Calculated properties

Pt(CH2CCH2)_ads → Pt_ads + CH2CCH2_ads on platinum (111) was studied in optB88-vdW//rev-vdW-DF2 (remark: the same calculation in rev-vdW-DF2 missed its lab check; the saddle has no imaginary mode on a rigid slab), where its activation barrier from the adsorbed reactant equals 0.68 eV.

Within r2SCAN ΔSCF, Nb_Mo in molybdenite (molybdenum(IV) sulfide) [P6_3/mmc, no. 194] (2H polytype, at the measured lattice, charge -1, atom: Mo with 6 S at 2.40 to 2.41 Å, 3.2 Å from the defect) (remark: such values missed their lab check, which had only other elements) is found to have a core-level Mo 3d binding-energy shift (relative to the perfect crystal) of -0.49 eV, an initial-state part of the Mo 3d shift (relative to the perfect crystal) of -0.49 eV and a final-state (screening) part of the Mo 3d shift (relative to the perfect crystal) of 0.00 eV.

Within LC-ωPBE-D3(BJ)/SMD//B3LYP-D4, the cleavage of the Si-N bond in SiF3-NHSiH3 (a Si3N4 model cluster) by aqueous F⁻ (6 further explicit waters, etchant at 1 mol/L, associative path) (remark: this method missed its lab check) is found to have a Gibbs energy of the third intermediate relative to the separated reactants (adduct, 25 °C) of -9.2 kJ/mol, a Gibbs energy of the fourth intermediate relative to the separated reactants (adduct, 25 °C) of -65.2 kJ/mol, a Gibbs energy of the fifth transition state relative to the separated reactants (Si-N breaks, 25 °C) of -38.9 kJ/mol and a Gibbs energy of the product complex relative to the separated reactants (25 °C) of -51.7 kJ/mol.

NH2 adsorbed on GaN(10-10), with one NH2 on each top Ga and one H on each top N (coverage 1.01 per nm², intact) was studied in rev-vdW-DF2//r2SCAN+rVV10 (remark: not checked against measurements), where its adsorption energy (negative if bound) equals -0.48 eV.

Within r2SCAN with a full core hole, an O atom (of a hydroxyl; neighbours Zn at 2.06 Å (which has 4 O), In at 2.23 Å (6 O), In at 2.31 Å (6 O); H at 0.980 Å; 0.98 Å from the defect) at interstitial H (charge +1; as a hydroxyl; nearest metals In at 2.6 Å, Zn at 2.6 Å, In at 2.7 Å, In at 3.1 Å and In at 3.2 Å) in amorphous In-Zn oxide (In:Zn = 2:1) (remark: such values missed their lab check; a learned potential made the glass; includes a lasting rearrangement of the glass) is found to have a shift of the onset of the O K-edge absorption (relative to the same atom without the defect) of 1.74 eV and a shift of the centroid of the O K-edge absorption (relative to the same atom without the defect) of 1.17 eV.

Cu_i-C_O in monoclinic hafnium dioxide (charge 0, spin 1/2, on the O site with 4 Hf at a mean 2.20 Å, about C1 symmetry, nucleus: O with 4 Hf at 2.11 to 2.27 Å, 2.73 Å from the atom with the most spin) was studied in HSE06, where its isotropic ¹⁷O hyperfine coupling a equals -8.16 MHz, its axial ¹⁷O hyperfine coupling b (A∥ = a + 2b) equals -2.74 MHz, its quadrupole coupling eQVzz/h of ¹⁷O equals 0.73 MHz, its field-gradient asymmetry η equals 0.68, its net spin on the atom (in its Voronoi cell) equals 0.017 electrons and its net s spin on the atom (in its PAW sphere) equals 0.001 electrons.

An O atom (neighbours Zn at 1.93 Å (which has 4 O), Zn at 1.96 Å (4 O), Zn at 2.00 Å (4 O), In at 2.15 Å (5 O)) in amorphous InZnO_x (In/Zn = 1/5) (defect-free, quenched sample 3, 1 eV broadening, energy scale calibrated to ZnO's measured peak) was studied in r2SCAN with half a core hole (remark: such values missed their lab check; a learned potential made the glass), where its peak energy of the O K-edge absorption (5th of 5 peaks) equals 543.3 eV.

An added O atom (bonded to 5 Ti at 2.09 to 2.33 Å; in the electrode's outer plane) at O on N's site (in the electrode's outer plane) in a stack of TiN(001)/ZrO2(010)/TiN(001) heterostructure with ZrO2 in the monoclinic phase was studied in r2SCAN (remark: one small model of the interface; the stack has a lower, rebuilt form; the stack's own moments are left out), where its Bader charge of O (ground state) equals -1.41 e.

An O atom (bonded to 2 Ga and 1 Zn at 1.83 to 1.93 Å) in amorphous mixed oxide of indium, gallium and zinc in the atomic proportions 1:3:6 (defect-free, quenched sample 5) was studied in HSE06 on r2SCAN geometries (remark: such values missed their lab check; a learned potential made the glass), where its quadrupole coupling C_Q of ¹⁷O equals 4.92 MHz.

Within B3LYP-D4/C-PCM, the first intermediate in the aqueous cleavage of the Si-Si bond of SiF3-Si(SiH3)2GeH3 (a cluster model of SiGe) by HF (3 further explicit waters, etchant at 1 mol/L, associative path; at this point: adduct) is found to have a Si-Si distance (bond to the leaving group) of 2.342 Å.

Within r2SCAN-D4//ωB97X-D3(BJ), the gas-phase dissociative electron attachment e⁻ + Co(EtCp)(OH) → Co(OH)⁻ + EtCp (remark: not checked against measurements) is found to have a thermochemical threshold energy at 0 K of 2.24 eV.

Within DD-RSH-CAM, interstitial Si in Ge4Se3S [P-1] (an ordered alloy) (remark: a lower state may be missing; this method missed its lab check) is found to have a transition level above valence band (+2/0) of 0.69 eV, a transition level below conduction band (+2/0) of 0.72 eV, a transition level above valence band (0/-2) of 0.73 eV and a transition level below conduction band (0/-2) of 0.69 eV.

Within DD-PBE0 on HSE06 geometries, F_i-Te_Si in diamond cubic elemental silicon (charge 0, spin 1/2, about C3v symmetry) (remark: the cell is far too small for this state; sensitive to the k-mesh) is found to have a net spin on all the F atoms of 0.00 electrons, a net spin on all the Si atoms of 0.96 electrons and a net spin on all the Te atoms of 0.03 electrons.

Within RPBE on r2SCAN geometries, vacancy-assisted zinc migration in Ru2Al3 [I4/mmm, no. 139] (on Al's site, paired with a vacancy of Al) (remark: not checked against measurements; an upper bound; activation energies built on it missed their lab check) is found to have a migration barrier (within the (001) plane) of 0.81 eV, a upper bound on the migration barrier (in all three dimensions) of 2.95 eV and a top of the highest hop in which the guest moves (above the lowest guest-vacancy pair) of 0.38 eV.

aqueous [Cu(C5HF6O2)(H2O)4]⁺ + e⁻ → [Cu(C5HF6O2)(H2O)2] + 2 H2O (ligand, in any protonation state: hexafluoroacetylacetonate) was studied in ωB97M-V/C-PCM//B3LYP-D4 with no outer waters and a literature proton hydration energy (remark: the same calculation in ωB97M-V/SMD missed its lab check), where its standard reduction potential vs SHE equals 0.57 V.

Within PBEsol on r2SCAN geometries, vacancy-assisted lithium migration in titanium silicocarbide (Ti3SiC2) [P6_3/mmc, no. 194] (on Si's site, paired with a vacancy of Si) (remark: the same calculation in r2SCAN missed its lab check; diffusion in real samples may be far faster) is found to have an activation energy of diffusion with equilibrium vacancies (against bulk Si) of 3.39 eV.